{"compound": "atomic hydrogen adsorbed on the Ir(111) surface with 3.1 preadsorbed acetylacetonate ligands per nm²", "system": "1.61 nm² cell, acac: acetylacetonate", "method": "rev-vdW-DF2", "remark": "the layer rearranges into a lower form than its reference; the search may have missed a lower arrangement of the layer", "shortest adsorbate-to-substrate H–Ir bond distance [Å]": 1.60}